Simulation summary

- pentlandite-type Co9Se8: DFT (r2SCAN) Fermi-level density of states 0.53 per eV per atom
- Ba2Pt6ZnSi [R-3m, #166]: DFT (r2SCAN) (remark: metallic, and in good metals electrons carry most of the heat) K/μ 3.77, longitudinal sound velocity v_L 3.52 km/s, v_t 1.56 km/s, Debye sound velocity v_D 1.76 km/s, Debye temperature T_D 189 K, minimum lattice thermal conductivity 0.48 W/mK
- FrCuS [Cmcm, #63]: hybrid DFT (HSE06) theoretical electronic band gap 2.60 eV
- Sr2Pd3Cu [R-3m, #166]: DFT (r2SCAN) R(450 nm) 49 %, R(550 nm) 56 %, R(633 nm) 54 %, R(650 nm) 52 %
- TaNb6W [Amm2, #38]: DFT (r2SCAN) R(450 nm) 55 %, R(550 nm) 54 %, R(633 nm) 55 %, R(650 nm) 55 %
- C3H6AgClN4 [Pnma, #62]: r2SCAN+rVV10 shifted to the HSE06 gap refractive index at 589 nm for light polarized along a 1.88, refractive index n along [010] at λ = 589 nm 1.67, n_c(589 nm) 1.88
- Pd6Au2Zn [C2/m, #12]: DFT (r2SCAN) volume-normalized absorption cross section of a small nanosphere in water (400–700 nm) 18 μm²/μm³, volume-normalized absorption cross section of a small nanosphere in water (700–1350 nm) 3.8 μm²/μm³
- C2H8FN4O4P [Cc, #9]: r2SCAN+rVV10 principal component of the electric field gradient at the phosphorus site 7.02 ×10²¹ V/m², EFG asymmetry (P) 0.87, principal component of the electric field gradient at the fluorine site 16.6 ×10²¹ V/m², EFG asymmetry (F) 0.06
- FeAl (iron monoaluminide) [P21/m, #11]: DFT (r2SCAN) Fermi-level density of states 0.53 per eV per atom
- monoclinic dimethylarsinic acid (C2H7AsO2): r2SCAN+rVV10 shifted to the HSE06 gap refractive index n along [010] at λ = 589 nm 1.61, real part of the refractive index at 589 nm with the electric field 7° off the a axis 1.63, refractive index at 589 nm nearly normal to the ab plane 1.65
- Sb16S3 [R-3m, #166]: r2SCAN+rVV10 Fermi-level density of states 0.11 per eV per atom
- Cs2UBr6 (cesium hexabromouranate(IV)) [Fm-3m, #225]: r2SCAN+U opposite-spin valence band edge below the VBM 0.90 eV, opposite-spin CBM relative to the overall CBM 1.00 eV
- MnWO3F2 [Cmcm]: r2SCAN+U antiferromagnetic transition temperature 8.2 K, mean-field ordering temperature 18 K, Weiss constant θ -20 K
- NdPuSbI2 [P3m1]: r2SCAN+rVV10 formation energy per atom -1.42 eV per atom
- Cs3RbMo2O8 [P-3m1, #164]: DFT (r2SCAN) VB1–VB2 splitting 0.00 eV
- Gd2IrO6 [P212121, #19]: r2SCAN shifted to the HSE06 gap theoretical absorption onset energy minus bandgap 0.04 eV, direct optical absorption onset E_onset at 10 μm⁻¹ 2.36 eV, direct optical absorption coefficient α at λ = 589 nm 0.00 per μm, theoretical maximum power conversion efficiency of a 0.5 μm thick solar cell from direct absorption 16.9 %
- SrMgPtZn2 [Imm2]: DFT (r2SCAN) imaginary part of the interband dielectric function at 3 eV 6.4, imaginary part of the interband dielectric function at 5 eV 3.4
- Li2HPO4 (dilithium hydrogen phosphate) [Pmn21, #31]: r2SCAN shifted to the HSE06 gap refractive index at 589 nm for light polarized along a 1.55, refractive index n along [010] at λ = 589 nm 1.55, n_c(589 nm) 1.53
- CuMgF5 [C2/c, #15]: DFT (r2SCAN) K/μ 2.64, longitudinal sound velocity v_L 6.02 km/s, v_t 3.02 km/s, Debye sound velocity v_D 3.39 km/s, Debye temperature T_D 446 K, minimum lattice thermal conductivity 1.3 W/mK
- ScHfCoRu [P4mm, #99]: DFT (r2SCAN) density of states at the Fermi level with spin-orbit coupling 0.29 per eV per atom, atomization energy per atom with SOC 5.77 eV per atom
- Li2Co(PO4)F [Pnma]: r2SCAN+U mean net atomic charge of Li from Bader analysis 0.92 e, mean net atomic charge of Co from Bader analysis 1.46 e, mean net atomic charge of P from Bader analysis 3.87 e, mean net atomic charge of O from Bader analysis -1.58 e, mean net atomic charge of F from Bader analysis -0.85 e
- ErHPo [P-6m2, #187]: DFT (r2SCAN) cell volume per atom 20.1 Å³/atom
- Pu2ClF6 [Immm, #71]: r2SCAN+U saturation magnetization 0.76 T, DOS spin polarization at E_F 100 %
- Cs2Te2 [Pbam, #55]: r2SCAN+rVV10 convex hull distance ΔE_hull 0.0 meV per atom, E_coh 2.74 eV per atom, mass per unit volume 4.94 g/cm3, heat of formation with spin-orbit effects included -1.100 eV per atom